ZnBeTe2 in P-4m2
functional: r²SCAN+rVV10
remark: the crystal is unstable
energy to give off solid Te: 0.85 eV per Te atom